the gas-phase reaction Ge(O)H⁻ → GeH⁻ + O was studied in ωB97M-V//ωB97X-D3(BJ) (remark: not checked against measurements), where its dissociation energy (T = 0 K) equals 5.56 eV. Within transition-state theory on r2SCAN+rVV10 (no better than guessing on published processes), the initial uptake of Hf(NO3)4 after the inhibitor bis(dimethylamino)dimethylsilane (100 Pa; a full layer wherever it stays) on bare Cu(111) as against amorphous SiO2 with 4.1 × 10¹⁴ OH/cm² (precursor at 10 Pa) (remark: this method missed its lab check on sticking probabilities; first steps on ideal surfaces, not a film's selectivity; one patch of a glass that a learned potential made; the slab has a lower form; this approach missed its lab check on selectivity; uptake on Cu(111) may be too high; uptake on SiO2 is rough) is found to have a log10 of the uptake rate ratio of Cu(111) to SiO2 at 150 °C of 10.2, a log10 of the uptake rate ratio of Cu(111) to SiO2 at 250 °C of 8.8 and a log10 of the uptake rate ratio of Cu(111) to SiO2 at 350 °C of 8.2. Within B3LYP-D4/C-PCM, aqueous-phase scission of the tin–oxygen bond in Sn(OH)3-OSn(OH)3 (a molecular model for SnO2) by the HF2⁻ ion (3 further explicit waters, etchant at 1 mol/L, a path on which the metal first binds the new group) (remark: this method missed its lab check; the metal has fewer neighbors than in many solids, so may react far more easily than its film; the metal may hold too few waters; ωB97M-V's barriers on metals are below measured ones; forms with a further bridge, which can be much lower, were left out) is found to have a G(top) − G(bottom) at 25 °C for the two points that set the ωB97M-V barrier of 48.9 kJ/mol. Within ωB97M-V//ωB97X-D3(BJ), gaseous WOCl3 (name: trichlorooxotungsten) (remark: not checked against measurements) is found to have a vertical ionization potential of 8.61 eV, an adiabatic ionization potential of 8.17 eV, a vertical electron affinity (VEA) of 2.11 eV, an adiabatic electron affinity (EA_a) of 2.52 eV and an anion VDE of 3.01 eV. Within detailed balance with unit sticking on RPBE//rev-vdW-DF2, CH3C(O)CHCCH2/ScSi(010) (Sc/Si-terminated, axis convention c < a < b) (remark: the same calculation in rev-vdW-DF2 missed its lab check on binding energies; the program warned about an electronic state) is found to have a log10(k_des/s⁻¹) at 200 °C of -7.3, a log10(k_des/s⁻¹) at 300 °C of -2.7 and a log10(k_des/s⁻¹) at 400 °C of 0.5. Within PBEsol on HSE06 geometries, a silicon-on-hafnium substitution (Si_Hf) in ferroelectric orthorhombic hafnium oxide (charge +1, spin 1/2, about C1 symmetry, nucleus: O with 3 Hf at 2.00 to 2.22 Å, 2.84 Å from the atom with the most spin) (remark: the electron may be partly the host's own) is found to have an isotropic ¹⁷O hyperfine constant A_iso of -4.05 MHz, a ¹⁷O dipolar hyperfine coupling T (A∥ = a_iso + 2T) of -6.91 MHz, an electric quadrupole interaction constant eQV_zz/h of O-17 of 1.57 MHz and a spin density integrated over the atom's Voronoi cell of 0.043 electrons. A copper-on-titanium substitution (Cu_Ti) in anatase (titanium dioxide) (charge -2, spin 1/2, about C2v symmetry, nucleus: Ti with 6 O at 1.85 to 2.01 Å, 3.72 Å from the atom with the most spin, mean of 2 alike) was studied in HSE06 (remark: hardly checked against measurements for such a metal), where its A_iso(⁴⁷Ti) equals -0.71 MHz and its ⁴⁷Ti anisotropic hyperfine coupling b (A∥ = a + 2b) equals -0.29 MHz. Within r2SCAN, the Σ73 (830)[001] symmetric tilt grain boundary in fcc Rh (remark: not checked against measurements) is found to have a work of separation, W_sep of 4.00 J/m^2. Within LAK on r2SCAN geometries, an In atom (neighbours O at 2.07, 2.08, 2.09, 2.26 and 2.49 Å; nearest metal Ga at 3.21 Å; 2.81 Å from the defect) at interstitial H (charge +1; as a hydroxyl; nearest metals In at 2.7 Å, In at 2.8 Å, Zn at 2.9 Å, In at 3.2 Å and In at 3.6 Å) in low-density amorphous InGaZnO4 (4.75 g/cm³) (remark: such values missed their lab check, which had only other elements; a learned potential made the glass; includes a lasting rearrangement of the glass) is found to have a ¹¹⁵In nuclear quadrupole coupling constant (C_Q) of 297 MHz and an asymmetry ηQ of the quadrupole coupling tensor of 0.72. Zn adatom on free-standing 1H-MoS2 monolayer with a θ = 21.8° 5-7 tilt GB featuring S-S bonds was studied in r2SCAN+rVV10 (remark: this method missed its lab check; the saddle is unconfirmed), where its transition-state energy relative to the isolated atom, for passage through the sheet equals -0.06 eV, its energy change on moving one Zn atom from the bulk to the transition state for crossing the sheet equals 1.62 eV and its energy of the penetration transition state referenced to the adatom on the pristine sheet equals 0.13 eV. an isolated neutral Ar–Tc atom pair (lowest electronic state found, classical scattering by the repulsive part of the potential, by centre-of-mass energy) was studied in scalar-relativistic PBE0 (remark: not checked against measurements), where its σMT(E = 100 eV) equals 3.96 Å², its σMT(E = 300 eV) equals 2.42 Å², its σMT(E = 1000 eV) equals 1.26 Å² and its σMT(E = 3000 eV) equals 0.613 Å². Within harmonic transition-state theory on r2SCAN+rVV10//rev-vdW-DF2, the reaction TiCp2* + H* → Ti(Cp)* + CpH* on Si-terminated C54-TiSi2(111) (remark: the same calculation in rev-vdW-DF2 missed its lab check on barriers; the saddle is only one stage's, and another may be higher; DFT didn't follow the whole path) is found to have a log10 of the forward rate constant in site⁻¹ s⁻¹ at 200 °C and unit coverages of -7.4, a log10 of the forward rate constant in site⁻¹ s⁻¹ at 300 °C and unit coverages of -4.0, a log10 of the forward rate constant in site⁻¹ s⁻¹ at 400 °C and unit coverages of -1.7 and a log10 of the backward rate constant in site⁻¹ s⁻¹ at 300 °C and unit coverages of -6.1. a regular Al-O bond near the interface of amorphous Al2O3 on β-Ga2O3(-201) (1.7 Å into the amorphous Al2O3 from interface 1, total charge 0, reaction: among the atoms of Al-O + H2, a step that breaks Al-O and forms Al-H) was studied in HISS + transition-state theory with a kT/h prefactor (remark: one path at one site in one model; a more direct path may be much lower; an end point may not be fully relaxed; not checked against measurements), where its log10(k_reverse [s⁻¹]) at 125 °C, incl. ZPE equals 7.5 and its log10(k_reverse [s⁻¹]) at 400 °C, incl. ZPE equals 10.0. Intact adsorbed BF3 on dried amorphous SiO2, with strained, exposed Si and 1.4 free OH per nm² (coverage 0.69 per nm²) was studied in r2SCAN on r2SCAN+rVV10 geometries (remark: one small patch, and a learned potential made the glass; the surface is metastable, as it has a lower form; at best metastable, as a reacted form is lower), where its ΔVL on adsorption with respect to the adsorbate-free substrate equals 0.84 eV. Within ωB97M-V/SMD//B3LYP-D4, Si–O bond cleavage by aqueous H2F3⁻ in the low-k organosilicate cluster model Si(CH3)(OH)2-OSiH3 (3 further explicit waters, etchant at 1 mol/L, associative path) (remark: this method missed its lab check) is found to have a Gibbs energy of activation at 25 °C taken as the largest increase from the reactants or any preceding minimum of 51.7 kJ/mol, a lg(k/s⁻¹) per bond from Eyring theory at 25 °C and c(etchant) = 1 mol/L of 3.7 and an Eyring log(k2/M⁻¹ s⁻¹) per bond at 25 °C and infinite dilution of 3.7. Ru impurity in trigonal diniobium nitride (space group P-31m) (rich limits set by the pure elements or spontaneous vacancies, ignoring other compounds) was studied in RPBE on r2SCAN geometries (remark: the same calculation in r2SCAN missed its lab check; this route is in doubt), where its equilibrium Ea for Nb-vacancy-assisted diffusion from the ground-state site, Nb-rich equals 4.97 eV and its equilibrium activation energy Q for diffusion via Nb vacancies in the N-rich limit, measured from its lowest-energy site equals 3.75 eV.